Calculations on an O atom (neighbours Zn at 1.95 Å (which has 3 O), Zn at 2.09 Å (3 O), In at 2.15 Å (5 O), In at 2.18 Å (5 O); 2.77 Å from the defect) at an O vacancy holding one H (charge -1; as H on metal; the missing O was bonded to 1 In and 3 Zn; nearest metals Zn at 1.7 Å, In at 2.0 Å, Zn at 2.3 Å, Zn at 3.1 Å and Zn at 3.2 Å) in InGaZnO<sub>4</sub> (amorphous, low density, 4.75 g/cm³) with LAK on r²SCAN geometries (remark: such values missed their lab check; a learned potential made the glass; it may ionize in a larger cell; metals trap two of the electrons, and in HSE06 such forms are almost never as stable as charge +1; the sign means little, as η is near 1) yield a quadrupole coupling C_Q of ¹⁷O of -1.89 MHz and a field-gradient asymmetry η of 0.94.

Calculations on subsurface H interstitial at the Al-terminated Al<sub>3</sub>Ti(110) surface (most stable subsurface site within 2.15 Å of the surface, 1.4 H per nm²) with rev-vdW-DF2 yield a vibrational frequency of H in the fixed host (lowest of three modes) of 499 cm⁻¹, a vibrational frequency of H in the fixed host (middle of three modes) of 791 cm⁻¹ and a vibrational frequency of H in the fixed host (highest of three modes) of 1230 cm⁻¹.

With PBEsol, we obtain for F at the Σ3 (112)[1-10] symmetric tilt grain boundary in fcc Cu (one solute atom per 0.63 nm²) (remark: only its sign in r2SCAN was checked against measurements) a Rice-Wang change in the work of separation per solute atom (negative if embrittling) (solute left where the cleavage finds it) of -1.79 eV.

Calculations on the removal of one surface atom as GaF3(g) on rearranged form of fluorinated β-Ga2O3(010), with terminal F and bridging F, after replacing 0.7 O per nm² by 2 F each (in-plane supercell area: 1.37 nm2) with RPBE//r²SCAN+rVV10 (remark: not checked against measurements; an upper bound) yield a removal energy (at the easiest site found, with any ligands taken from the surface) of 1.71 eV.

Calculations on the reaction O-H* + HfCl4 → O-HfCl3* + HCl at a full inhibitor layer of acetylacetone (enol) (bound by Hacac + OH* → C5H7O2* + H2O; 2.5 per nm²) on disordered RuO2 layer on Ru(0001), with 3.8 OH per nm² (a model of ruthenium's native oxide) (1.57 nm² cell) with optB88-vdW//r²SCAN+rVV10 (remark: not checked against measurements; from a constrained structure, not a true saddle; its electronic state is in doubt; one patch of a glass that a learned potential made; the true top may be higher) yield a transition-state energy (relative to the separated reactants) of -1.10 eV, an activation barrier (from the adsorbed state) of 0.65 eV and a shift of the transition-state energy by the inhibitor (inhibited less uninhibited surface, each at its best site) of -0.20 eV.

With LDA, we obtain for polar orthorhombic (Pca21) ZrO<sub>2</sub> with La on 6.25% of the cation sites and compensating vacancies on 1.56% of the O sites (biaxially strained (-1%) (111) film, one Zr<sub>30</sub>La<sub>2</sub>O<sub>63</sub> special quasi-random supercell, monodomain state, direction 1 the long axis and direction 3 the polar axis, with P measured from fluorite) (remark: not checked against measurements) a piezoelectric constant e33 of -2.05 C/m², a piezoelectric constant e31 of -0.90 C/m², a piezoelectric constant e32 of -1.75 C/m², a piezoelectric constant e15 of -0.15 C/m² and a piezoelectric constant e24 of 0.77 C/m².

With transition-state theory on HSE06-D3(BJ)//r²SCAN+rVV10, we obtain for the reaction O-H* + MoOCl4 → O-MoOCl3* + HCl at a full inhibitor layer of bis(dimethylamino)dimethylsilane (bound by SiMe2(NMe2)2 + H* → SiC4H12N* + C2H7N; 1.8 per nm²) on amorphous Al2O3 with 7.2 OH per nm² (1.11 nm² cell, gas at 10 Pa) (remark: not checked against measurements; from a constrained structure, not a true saddle; one patch of a glass that a learned potential made; the products lie above the transition state; the slab has a lower form; with estimated vibrations) a log10 of the reaction probability per collision (400 °C) of 0.0.

With transition-state theory on rev-vdW-DF2//r²SCAN+rVV10, we obtain for the reaction RuCp2 → C10H9Ru* + H* (by C-H scission; RuCp2 = bis(cyclopentadienyl)ruthenium) on clean Ru(0001) (10 Pa gas pressure, 1.01 nm² cell) (remark: this method missed its lab check on sticking probabilities; a higher saddle may lie on the way) a log10 of the reverse rate constant in s⁻¹ (250 °C) of 7.9 and a log10 of the reaction probability per collision (250 °C) of 0.0.

With r²SCAN+rVV10, we obtain for a 2-atom Au nanocluster on the Si(100)-(2×1) surface whose dimer atoms are each terminated by one H (minimum-energy geometry found, adsorbate–surface reaction allowed) (remark: this method missed its lab check; it reacts with the surface, and a lower structure may well be missing) a binding energy per atom against isolated adatoms (positive if bound) of 0.39 eV, an energy per atom relative to the bulk metal of 1.04 eV and a binding energy per atom against free atoms (positive if bound) of 2.78 eV.

Calculations on Co(CH<sub>3</sub>N(CH<sub>3</sub>)CH<sub>2</sub>CHN(CH<sub>3</sub>)CH<sub>3</sub>)Cl<sub>2</sub>(ad) → CoCl<sub>2</sub>(ad) + CH<sub>3</sub>N(CH<sub>3</sub>)CH<sub>2</sub>CHN(CH<sub>3</sub>)CH<sub>3</sub>(ad) on CoSi<sub>2</sub>(111) (Si-terminated) with rev-vdW-DF2 (remark: this method puts whole depositions too far uphill; a bond is so stretched that an adsorbate may be little more than its pieces) yield a reaction energy (each species adsorbed separately) of -0.46 eV.

Calculations on gaseous AlH(CF3)⁻ (singlet, anion of: hydrido(trifluoromethyl)aluminium) with ωB97X-D3(BJ) yield a zero-point energy of 0.482 eV, a lowest harmonic wavenumber of 101 cm-1 and a highest harmonic wavenumber of 1556 cm-1.

Calculations on the gas-phase ion-pair formation e⁻ + SiH2(NHtBu)2 → SiH(NHtBu)2⁺ + H⁻ + e⁻ with r²SCAN-D4//ωB97X-D3(BJ) (remark: not checked against measurements) yield a thermochemical threshold energy at 0 K of 8.36 eV.

Calculations on oxygen vacancy in amorphous mixed In–Zn oxide, metal ratio In:Zn = 2:1 (168-atom supercell, sample 2, E<sub>F</sub> at the CBM, referenced to ½O<sub>2</sub>) with HSE06 (remark: a learned potential made the glass; not checked against measurements) yield a formation energy at the most stable site (charge +2) of 1.05 eV.

Calculations on a nitrogen interstitial in m-HfO<sub>2</sub> (M<sub>tot</sub> = 0 μ_B at q = +3, M<sub>tot</sub> = 1 μ_B at q = +2) with HISS (remark: the host also self-traps holes; such barriers missed their lab check, and real ones can be far lower) yield a classical capture barrier from the configuration-coordinate curves (hole capture at charge +2) of 0.01 eV and a Marcus capture barrier (hole capture at charge +2) of 0.01 eV.

Calculations on Ti(NH)F<sub>4</sub>* → TiF<sub>4</sub>* + NH* on N/Ti-terminated TiN(100) with rev-vdW-DF2 (remark: the barrier may be too low, as DFT didn't follow the whole path) yield a Ti-N distance in the transition state (breaking bond) of 3.04 Å, a magnitude of the transition state's imaginary frequency (rigid slab) of 110 cm-1, a net Bader charge on the adsorbate in the transition state of -1.52 e and a zero-point correction to the forward barrier of -0.02 eV.

With RPBE//rev-vdW-DF2, we obtain for the reaction Ni(dmap)2* → Ni(CH3N(CH3)CH2C(CH3)O)(dmap)* + H* on Ni-terminated δ-Ni2Si(100) (axes b < a < c) (dmap: 1-dimethylamino-2-propoxide) (remark: this method puts whole depositions too far uphill) a reaction energy (each species adsorbed separately) of -0.24 eV.